According to DFT (r2SCAN), a configurationally random alloy of Lu0.35Bi0.65VO4 [I41/a] has a mean nearest-neighbour Lu–O distance of 2.34 Å and a mean nearest-neighbour Bi–O distance of 2.44 Å.
At the DFT (r2SCAN) level, a configurationally random alloy of Nb0.25Al0.75B2 [P6/mmm] shows a mean nearest-neighbour Nb–B distance of 2.44 Å and a mean nearest-neighbour Al–B distance of 2.40 Å.
At the DFT (r2SCAN) level, a configurationally random alloy of Ta0.722Cr0.278Si2 [P6222] shows a mean nearest-neighbour Ta–Si distance of 2.67 Å and a mean nearest-neighbour Cr–Si distance of 2.61 Å.
At the r²SCAN+rVV10 level, a random alloy of As1.8Sb0.2Te3 [R-3m] shows a mean nearest-neighbour As–Te distance of 2.93 Å and a mean nearest-neighbour Sb–Te distance of 3.05 Å.